DFT results

DFT (r2SCAN) run on LiTi2V2O6 in C2 finished: magnetic moment per atom = 0.09 μB/atom
DFT (r2SCAN) run on ordered InAs0.5P0.5 in P-4m2, #115 finished: magnetic moment per atom = 0.00 μB/atom
r²SCAN+U run on MnSO4 in C222_1, #20 finished: magnetic moment per atom = 0.00 μB/atom
DFT (r2SCAN) run on KCuF4 in P4/mbm finished: magnetic moment per atom = 0.00 μB/atom
r²SCAN+U run on Li2FeSnO4 in C2/c, #15 finished: magnetic moment per atom = 0.00 μB/atom
r²SCAN+U run on LiNi2MnO4 in I4/mcm, #140 finished: magnetic moment per atom = 0.50 μB/atom
r²SCAN+rVV10 run on PbBiTe4 in P-3m1, #164 finished: magnetic moment per atom = 0.00 μB/atom
r²SCAN+rVV10 run on RuC3O3Br2 in C2/m finished: magnetic moment per atom = 0.00 μB/atom
r²SCAN+U+rVV10 run on MnPoBr6 in P-31c, #163 (remark: the magnetic order is undecided) finished: magnetic moment per atom = 0.00 μB/atom
DFT-PBE run on Li14Al2Si3 in R3m, #160 finished: magnetic moment per atom = 0.00 μB/atom
HSE06+D3 run on gamma-Ag3SI finished: magnetic moment per atom = 0.00 μB/atom
DFT-PBE run on K2NiAs2 in Cmcm, #63 finished: magnetic moment per atom = 0.00 μB/atom